| Formula | Space group | Case | Method | Remark | Effective mass of electrons [m₀] |
|---|---|---|---|---|---|
| SrPbZr2O6 | Pmm2 | at 2.5 GPa | SCAN | doubtful | 1.11 |
| GaAlO3 | R3c | +1% biaxial strain in the (0001) plane, other dimensions held | r2SCAN meta-GGA | - | 0.35 |
| Sn₂Ge₂SSe₃ | Pm | - | rev-vdW-DF2 | doubtful | 0.22 |
| PbSO₄ | Pmn2₁ | - | DFT (PBE) | - | 0.80 |